We ran HSE06 on a V_Si-Al_Si pair in Si (charge 0, spin 1/2, about C2h symmetry, nucleus: Si with 3 Si at 2.36 to 2.40 Å and 1 Al at 2.77 Å, with the most spin, mean of 2 alike) (remark: sensitive to the k-mesh; the isotropic part lacks core polarization) and found that its ²⁹Si isotropic hyperfine coupling constant is -165 MHz and its anisotropic HF interaction constant b for ²⁹Si (defined by A∥ = a + 2b) is -20.9 MHz.